Simulation summary

compound & method & remark & thermodynamic threshold (T = 0 K) [eV] \\
\hline
gas-phase dissociative electron attachment e⁻ + InMeCl → InMe + Cl⁻ & PBE0-D3(BJ)//ωB97X-D3(BJ) & not checked against measurements & -0.68 \\
gas-phase dissociative electron attachment e⁻ + SiMe2(NEtMe) → SiMe2 + NEtMe⁻ & B2GP-PLYP-D3(BJ)//ωB97X-D3(BJ) & not checked against measurements & 2.37 \\
OH⁺ + SiH(OH)2 + 2e⁻ fragmentation channel of gas-phase SiH(OH)3 under electron impact & CCSD(T)//ωB97X-D3(BJ) & not checked against measurements & 18.76 \\
gas-phase ion-pair formation e⁻ + SnCl3(OMe) → SnCl3⁻ + OCH3⁺ (rearranged) + e⁻ & PBE0-D3(BJ)//ωB97X-D3(BJ) & not checked against measurements & 6.20 \\
dissociative electron attachment to gas-phase HfCl4(CO) yielding Cl⁻ and HfCl3(CO) & B2GP-PLYP-D3(BJ)//ωB97X-D3(BJ) & not checked against measurements & 1.21 \\
gas-phase ion-pair formation e⁻ + Mo(NtBu)2(OH) → Mo(NtBu)(OH)⁻ + NtBu⁺ (rearranged) + e⁻ & ωB97M-V//ωB97X-D3(BJ) & not checked against measurements & 9.38 \\
gas-phase reaction e + CF2I2 → CFI2 + F⁺ + 2e & ωB97M-V//ωB97X-D3(BJ) & - & 22.21 \\
dissociative electron attachment to gas-phase GaH2(NiPr2) yielding H⁻ and GaH(NiPr2) & B2GP-PLYP-D3(BJ)//ωB97X-D3(BJ) & not checked against measurements & 2.88 \\